DFT results

r²SCANh gives IrTa7Nb7ReO40 (P1, no. 1) a theoretical band gap of 1.70 eV.

HSE06 hybrid DFT gives Y2Al25N27 (P3m1, no. 156) a theoretical band gap of 0.82 eV.